DFT results

1. HfMnB<sub>4</sub> (P6/mmm): DFT-r2SCAN density ρ 8.64 g/cm³, energy relative to competing phases 30 meV atom⁻¹, cohesive energy per atom 6.40 eV/atom, D(E<sub>F</sub>) 0.12 per eV per atom
2. CsCuO (Imma): r2SCAN+rVV10 density ρ 3.96 g/cm³, cohesive energy per atom 3.59 eV/atom
3. Li<sub>8</sub>BaCd (C2/m): r2SCAN+rVV10 density ρ 2.05 g/cm³, energy relative to competing phases 39 meV atom⁻¹, cohesive energy per atom 1.68 eV/atom, D(E<sub>F</sub>) 0.45 per eV per atom
4. Rh3ZnGa2 (P-3m1): DFT-r2SCAN density ρ 10.62 g/cm³, energy relative to competing phases -6 meV atom⁻¹, cohesive energy per atom 4.63 eV/atom, D(E<sub>F</sub>) 0.22 per eV per atom
5. elpasolite (dipotassium sodium aluminum hexafluoride): DFT-r2SCAN density ρ 3.04 g/cm³, energy relative to competing phases -47 meV atom⁻¹, cohesive energy per atom 4.64 eV/atom; vs observed: density = 3.002 g/cm³ (elpasolite, calculated from X-ray cell)
6. KLaGeS<sub>4</sub> (P2<sub>1</sub>): DFT-r2SCAN density ρ 3.31 g/cm³, energy relative to competing phases -35 meV atom⁻¹, cohesive energy per atom 4.45 eV/atom
7. tetragonal AgTmTe2: r2SCAN+rVV10 density ρ 7.76 g/cm³, energy relative to competing phases 2 meV atom⁻¹; vs observed: density = 7.78 g/cm³ (tetragonal, AgGdTe2 type, X-ray)
8. Rb<sub>3</sub>NbS<sub>4</sub> (I-43m): r2SCAN+D3 density ρ 3.12 g/cm³, energy relative to competing phases 52 meV atom⁻¹
9. CHF (Amm2): r2SCAN+D4 density ρ 2.16 g/cm³
10. LiI<sub>3</sub>·2H<sub>2</sub>O (P1): r2SCAN+rVV10 density ρ 3.61 g/cm³, energy relative to competing phases 43 meV atom⁻¹, cohesive energy per atom 3.02 eV/atom
11. LiSr<sub>2</sub>IrH<sub>6</sub> (Fm-3m): DFT-r2SCAN density ρ 5.44 g/cm³, energy relative to competing phases 117 meV atom⁻¹, cohesive energy per atom 3.17 eV/atom, D(E<sub>F</sub>) 0.32 per eV per atom
12. Cd<sub>2</sub>P<sub>2</sub>Se<sub>6</sub> (cadmium phosphorus triselenide) (P-31m): rev-vdW-DF2 density ρ 5.00 g/cm³, energy relative to competing phases 6 meV atom⁻¹; vs observed: Cd2P2Se6 (rhombohedral, R-3): density = 5.2 g/cm³ (calculated from X-ray cell)
13. Rb<sub>3</sub>(SeO<sub>4</sub>)F (P-43m): DFT-r2SCAN density ρ 3.64 g/cm³, energy relative to competing phases 22 meV atom⁻¹, cohesive energy per atom 3.71 eV/atom
14. GaZrF<sub>7</sub> (Cmme): DFT-r2SCAN density ρ 4.54 g/cm³, energy relative to competing phases 28 meV atom⁻¹, cohesive energy per atom 5.14 eV/atom
15. Zr2CoAs2 (P63/mmc): DFT-r2SCAN density ρ 7.45 g/cm³, energy relative to competing phases 46 meV atom⁻¹, cohesive energy per atom 5.39 eV/atom, D(E<sub>F</sub>) 0.24 per eV per atom
16. Mo<sub>3</sub>O<sub>9</sub>·H<sub>2</sub>O (Cm): DFT-r2SCAN density ρ 4.05 g/cm³, energy relative to competing phases 22 meV atom⁻¹, cohesive energy per atom 5.17 eV/atom